| Formula | Symmetry | Method | V/N [Å3/atom] |
|---|---|---|---|
| nickel(III) chloride | R-3, #148 | r²SCAN+rVV10 | 18.9 |
| LiMgNiIn | F-43m, #216 | r²SCAN | 15.6 |